Simulation summary

Si(001)-(2×1):H surface with SB steps of the rebonded type, bare only at the reaction site, reaction Cl* + H* → HCl(g) (recombinative desorption) at the two atoms of the upper terrace's last dimer (Si-Cl and Si-H), 4.73 nm² cell; HSE06-D3(BJ)//r²SCAN+rVV10 with a ωB97M-V cluster correction (remark: r2SCAN+rVV10 missed its lab check on barriers; a bare dimer is flat rather than buckled in some state); reaction barrier: 2.83 eV; E_a,rev (from adsorbed products): 0.00 eV
SiH3(NMe2) adsorbed on bare TiN(111), ending in Ti, coverage 1.08 per nm², reacted: split into SiC2H6N (on Ti) and 3 × H (on Ti), 2 Si-H and 1 C-H bonds opened; r²SCAN+rVV10 (remark: this method missed its lab check; the slab's magnetism is unchecked; the slab's magnetism is probably much exaggerated; other products may be lower); reactive adsorption energy from the gas (negative if exothermic): -6.51 eV
D022 TaNi3; RPBE + Boltzmann transport (remark: the same calculation in r2SCAN missed its lab check); electron-phonon resistivity at 673 K along [100]: 22.6 μΩ-cm; ρ_ph along the c axis at 673 K: 32.2 μΩ-cm; direction-averaged phonon-limited resistivity at 673 K: 25.1 μΩ-cm
Al–Br bond cleavage in Al(N(CH3)2)Br* to give Al(N(CH3)2)* + Br* on Al-terminated γ-TiAl(110); r²SCAN+rVV10//rev-vdW-DF2 (remark: the same calculation in rev-vdW-DF2 missed its lab check; the slab's lower magnetic state isn't used; the top lies below the separated reactants or products); forward activation barrier from the adsorbed reactant: 0.85 eV